formula, space group, case, method, remark, result
CoSi, R-3m, -, DFT (PBEsol), -, magnetic moment 0.24 μB per atom
Ti6Ta2Mo, P-3, "(0001) facet, 5.6 Å thin film", r2SCAN meta-GGA, doubtful: it includes the strain energy of another functional's geometry, surface energy 2.31 J/m²
Ge2As2Te5, P-3m1, "Cr substituting for Ge, 1 in 8", r2SCAN meta-GGA, -, net spin moment of the cell 4 μB; largest spin moment on one atom 3.709 μB
VO, P4/nmm, "(100) facet, 12.6 Å thin film", r2SCAN meta-GGA, -, mean distance to the nearest neighbour 1.986 Å; distance between the film's outermost nuclei 11.79 Å; shortest distance between two atoms 1.932 Å
TaNi6Zn, P-6m2, "Al substituting for Zn, 1 in 6", DFT (PBEsol), -, substitution energy -1.30 eV
CaCo2Sn2, I4/mmm, -, PET-OMat-S (machine-learned potential), -, elastic constant C44 25.66 GPa; Poisson's ratio (Hill average) 0.329; longitudinal speed of sound in a polycrystal 4.136 km/s; transverse speed of sound in a polycrystal 2.088 km/s; elastic Debye temperature 255.3 K
Hg2Zn2S3Se, Cm, -, DFT (PBEsol), -, elastic Debye temperature 218.1 K
Zr3IrNi2Zn3, P-62m, "(10-10) facet, 6.1 Å thin film", r2SCAN meta-GGA, -, mean distance to the nearest neighbour 2.535 Å; distance between the film's outermost nuclei 4.487 Å; shortest distance between two atoms 2.446 Å